DFT results

HSE06 on r²SCAN geometries run on a-In–Ga–Zn–O with cation ratio In:Ga:Zn = 2:1:2, In atom (neighbours O at 2.06, 2.09, 2.12, 2.17 and 2.29 Å; nearest metal In at 3.00 Å; 2.29 Å from the defect) at an O vacancy (charge +1; the missing O was bonded to 2 In and 2 Zn; nearest metals In at 2.3 Å, In at 2.3 Å, Zn at 2.7 Å, Zn at 3.1 Å and In at 3.7 Å) (remark: not checked against measurements; a learned potential made the glass; it may ionize in a larger cell; this method's Ga and In couplings were 30 to 70% too small in two measured radicals; the isotropic part lacks core polarization; this form is never the stable one in HSE06) finished: a_iso(¹¹⁵In) = 287 MHz, smallest-magnitude principal value of the ¹¹⁵In hyperfine tensor = 281 MHz, principal hyperfine parameter A_ii of ¹¹⁵In (second largest in magnitude) = 281 MHz, strongest principal hyperfine coupling to the indium-115 nucleus = 298 MHz